DFT results

| Crystal | Space group | System | measured | Method | Remark | Result |
|---|---|---|---|---|---|---|
| plutonium triiodide (PuI3) | Cmcm | ultrathin sheet, 2 layers thick | - | rVV10 | - | cleavage energy 0.32 J m⁻² |
| Mg2C3 | C2/m | (010) surface, 11.6 Å film | - | r²SCAN | - | CBM depth below vacuum 2.18 eV |
| Ca3Pd2Ga3Ge | P-62m | (10-10) facet, 12.6 Å thick layer | - | r²SCAN | - | DOS within ~0.2 eV of EF 0.376 states/eV per atom |
| W3ReSe8 | Imm2 | - | - | rVV10 | - | DOS within ~0.4 eV of EF 0.221 states/eV per atom |
| Au3Sb2 | Ibam | (010) facet, 5.7 Å thick layer | - | GGA-PBEsol | - | specific surface energy 0.57 J m⁻² |
| RbLiBr2 | P4/nmm | (100) facet, 10.0 Å thick layer | - | PBEsol+D3(BJ) | - | CBM depth below vacuum 2.07 eV |
| MnCo2Sn | P4/mmm | - | MnCo2Sn (L2_1, Fm-3m): ordered moment 4 μB (for Mn) | WC | - | DOS within ~0.4 eV of EF 0.577 states/eV per atom; spin polarisation near the Fermi level 28.71 %; maximum site-projected spin moment 3.118 μB |
| Fr2ScInBr6 | Fm-3m | Zn-on-In substitution, 1 out of 4 | - | r²SCAN | - | calculated largest gap near EF 0.521 eV; calculated gap between the highest occupied and lowest unoccupied levels 0.163 eV |
| TiAg4 | I4/m | (100) surface, 12.8 Å film | - | GGA-PBEsol | doubtful: the average over energy may be far from the value at the Fermi level itself, and can even change the other way | DOS within ~0.2 eV of EF 0.685 states/eV per atom |
| MgSc2Co | P4/mmm | (110) facet, 8.8 Å thick layer | - | r²SCAN | - | net spin moment 0.01 Bohr magnetons per atom |
| K3NaCu2P2 | Pm | Ba-on-K substitution (site 2 of 3), 1 out of 12 | - | AM05 | - | calculated largest gap near EF 0.953 eV; calculated gap between the highest occupied and lowest unoccupied levels 0.000 eV |
| Nb6CN2 | P-31m | (10-10) facet, 9.2 Å thick layer | - | rev-vdW-DF2 | - | workfunction 3.88 eV |